{"compound": "amorphous phase of InGaZnO4 (270 K/ps quench)", "system": "In atom (bonded to 6 O at 2.05 to 2.28 Å), non-defective cell, melt-quench realization 8", "method": "LAK on r²SCAN geometries", "remark": "such values missed their lab check, which had only other elements; a learned potential made the glass", "¹¹⁵In quadrupolar coupling constant C_Q [MHz]": -203}